At the HSE06 level, F(C)-Oᵢ in 4H-silicon carbide (4H polytype, charge 0, spin 1/2, on the quasi-cubic site of C, about Cs symmetry, nucleus: Si with 1 F at 1.77 Å and 3 C at 1.84 to 1.85 Å, with the most spin, mean of 2 alike) (remark: probably depends on the cell's size; the isotropic part lacks core polarization) shows a principal ²⁹Si hyperfine value (smallest in size) of -32.1 MHz, a principal ²⁹Si hyperfine value (middle in size) of -32.7 MHz and a principal ²⁹Si hyperfine value (largest in size) of -90.7 MHz.
According to HSE06, Va(N)-Va(Si) in orthorhombic disilicon dinitride oxide (Si₂N₂O) (space group Cmc2₁) (charge +1, spin 1, about C1 symmetry, nucleus: Si with 1 O at 1.62 Å and 3 N at 1.72 to 1.74 Å, 1.72 Å from the atom with the most spin, mean of 2 alike) (remark: the isotropic part lacks core polarization) has a principal ²⁹Si hyperfine value (smallest in size) of 15.1 MHz, a principal ²⁹Si hyperfine value (middle in size) of 15.9 MHz and a principal ²⁹Si hyperfine value (largest in size) of 16.1 MHz.
According to HSE06, the point defect Pt(Si) in β-silicon nitride (charge -3, spin 1/2, about C1 symmetry, nucleus: Si with 4 N at 1.66 to 1.77 Å, 3.26 Å from the atom with the most spin) (remark: the isotropic part lacks core polarization) has a principal ²⁹Si hyperfine value (smallest in size) of 3.66 MHz, a principal ²⁹Si hyperfine value (middle in size) of 7.67 MHz and a principal ²⁹Si hyperfine value (largest in size) of 8.48 MHz.
At the HSE06 level, Va(Si)-Fᵢ in silicon (Si) (charge 0, spin 1/2, about Cs symmetry, nucleus: Si with 3 Si at 2.32 to 2.33 Å, with the most spin) (remark: the isotropic part lacks core polarization) shows a principal ²⁹Si hyperfine value (smallest in size) of -219 MHz, a principal ²⁹Si hyperfine value (middle in size) of -220 MHz and a principal ²⁹Si hyperfine value (largest in size) of -406 MHz.
At the HSE06 level, interstitial Pt in α-quartz SiO2 (space group P3221) (charge +1, spin 1/2, about C2 symmetry, nucleus: Si with 4 O at 1.59 to 1.68 Å, 2.92 Å from the atom with the most spin, mean of 2 alike) (remark: the isotropic part lacks core polarization) shows a principal ²⁹Si hyperfine value (smallest in size) of 0.34 MHz, a principal ²⁹Si hyperfine value (middle in size) of 1.53 MHz and a principal ²⁹Si hyperfine value (largest in size) of 1.88 MHz.